Computed values

CrRu3Ga2 (P4/mmm); r²SCAN; Fermi-level density of states 0.60 per eV per atom
Mo2RuB2 (No. 58); r²SCAN; Fermi-level density of states 0.64 per eV per atom
Ti3SnB (No. 194); r²SCAN; Fermi-level density of states 0.43 per eV per atom
Nb3Mo7 (No. 12); r²SCAN; Fermi-level density of states 0.47 per eV per atom
La3Co2Ge3 (Cmcm); r²SCAN; Fermi-level density of states 0.42 per eV per atom
YTi4Rh5 (No. 123); r²SCAN; Fermi-level density of states 0.79 per eV per atom
Sr3Fe2RuO9 (No. 164); r2SCAN+U; Fermi-level density of states 0.070 per eV per atom
Pr2Fe12P7 (No. 143); r²SCAN; Fermi-level density of states 0.65 per eV per atom
Nb2FeAl3 (P63/mmc); r²SCAN; Fermi-level density of states 0.34 per eV per atom
quaternary Heusler MnCoNiGa; r²SCAN; Fermi-level density of states 0.24 per eV per atom
TaV2Se6 (No. 12); r2SCAN+rVV10; Fermi-level density of states 0.21 per eV per atom
Ti3TaRu2 (No. 123); r²SCAN; Fermi-level density of states 0.68 per eV per atom
Y5Rh4In (P4/mmm); r²SCAN; Fermi-level density of states 0.44 per eV per atom
PdCu5Au4 (No. 123); r²SCAN; Fermi-level density of states 0.27 per eV per atom
HfMn4Ni15 (No. 123); r²SCAN; Fermi-level density of states 0.41 per eV per atom
La2ZnScS5 (Cmc21); r²SCAN; Fermi-level density of states 0.20 per eV per atom
Ti2TaC2 (No. 15); r²SCAN; Fermi-level density of states 0.40 per eV per atom
CrRh6Ir (No. 123); r²SCAN; Fermi-level density of states 0.95 per eV per atom
V5SiC2 (I4/mcm); r²SCAN; Fermi-level density of states 0.39 per eV per atom
Y2ScIn (No. 123); r²SCAN; Fermi-level density of states 0.78 per eV per atom
BaNi3Ge2 (C2/m); r²SCAN; Fermi-level density of states 0.61 per eV per atom
Fe2CuGa (No. 139); r²SCAN; Fermi-level density of states 0.35 per eV per atom
FeCo3 (No. 221); r²SCAN; Fermi-level density of states 0.54 per eV per atom
YAg2Al2 (No. 139); r²SCAN; Fermi-level density of states 0.49 per eV per atom
Sc3HfRu4 (No. 166); r²SCAN; Fermi-level density of states 0.62 per eV per atom
Mg4Ag3In2 (No. 12); r²SCAN; Fermi-level density of states 0.29 per eV per atom
Ni5Se8 (No. 216); r²SCAN; Fermi-level density of states 0.53 per eV per atom
Sc11Ni4Ga9 (No. 65); r²SCAN; Fermi-level density of states 0.50 per eV per atom
MgRu3Si2 (No. 123); r²SCAN; Fermi-level density of states 0.68 per eV per atom
La2Pd4As3Te (No. 115); r²SCAN; Fermi-level density of states 0.48 per eV per atom
Ta7Nb2Pd (No. 2); r²SCAN; Fermi-level density of states 0.95 per eV per atom
Sr6Pt11Sn12 (No. 72); r²SCAN; Fermi-level density of states 0.41 per eV per atom